Cr3Fe3GaBi (space group Pm), -4.5% uniaxial strain along [100] | DFT-PBEsol (remark: doubtful) | density of electronic states g(E) within roughly 0.2 eV on either side of the Fermi level 0.926 states/eV per atom | spin polarization around the Fermi energy -15.04 % | maximum site-projected spin moment 2.243 μB | strain energy per atom 5.543 meV atom⁻¹ | uniaxial stress σ (positive in tension) -4.554 GPa